amorphous SiO2 with 4.1 OH per nm², reaction O-[C4H12NSi]* + MoO2Br2 → O-MoOBr2(O[C4H12NSi])* at a full inhibitor layer of bis(dimethylamino)dimethylsilane (bound by SiMe2(NMe2)2 + H* → SiC4H12N* + C2H7N; 2.1 per nm²), 1.45 nm² cell; r²SCAN+rVV10 (remark: one patch of a glass that a learned potential made; the slab has a lower form); transition-state Si-O distance of the reacting pairs, shorter of the two 1.72 angstrom; reacting Si-O distance at the transition state (longer of two) 1.78 angstrom; reacting Mo-O distance at the transition state 3.15 angstrom
a-Si3N4 with an areal density of 4.3 per nm² for NH2 and 4.3 per nm² for NH, reaction N-[C3H7Cl2Si]* + MoO2Cl2 → N-MoOCl2(O[C3H7Cl2Si])* at a full inhibitor layer of trichloro(propyl)silane (bound by Si(nPr)Cl3 + H* → SiC3H7Cl2* + HCl; 2.6 per nm²), less one molecule per cell,, cell footprint 1.16 nm²; r²SCAN+rVV10 (remark: an unconfirmed saddle; one patch of a glass that a learned potential made; the slab has a lower form); reacting Si-O distance at the transition state 1.98 angstrom; reacting Mo-N distance at the transition state 2.80 angstrom; reacting Si-N distance at the transition state 1.82 angstrom
amorphous HfO2 surface bearing 6.7 OH groups per nm², reaction O-[C5H13O2Si]* + Hf(OtBu)4 → O-Hf(OtBu)3* + [C5H13O2Si]OtBu* (Hf(OtBu)4 = tetrakis(tert-butoxo)hafnium) at a full inhibitor layer of trimethoxy(propyl)silane (bound by Si(nPr)(OMe)3 + H* → SiC5H13O2* + CH4O; 2.5 per nm²), cell footprint 1.19 nm²; r²SCAN+rVV10 (remark: an unconfirmed saddle; one patch of a glass that a learned potential made); transition-state Si-O distance of the reacting pairs, shorter of the two 1.70 angstrom; reacting Si-O distance at the transition state (longer of two) 3.11 angstrom; transition-state Hf-O distance of the reacting pairs, shorter of the two 2.00 angstrom; reacting Hf-O distance at the transition state (longer of two) 2.93 angstrom
amorphous Al2O3 surface bearing 7.2 OH groups per nm², reaction O-[C4H12NSi]* + MoO2Br2 → O-MoOBr2(O[C4H12NSi])* at a full inhibitor layer of bis(dimethylamino)dimethylsilane (bound by SiMe2(NMe2)2 + H* → SiC4H12N* + C2H7N; 1.8 per nm²), less one molecule per cell,, cell footprint 1.11 nm²; r²SCAN+rVV10 (remark: an unconfirmed saddle; one patch of a glass that a learned potential made; other bonds change too; the slab has a lower form); transition-state Si-O distance of the reacting pairs, shorter of the two 1.79 angstrom; reacting Si-O distance at the transition state (longer of two) 1.94 angstrom; reacting Mo-O distance at the transition state 2.00 angstrom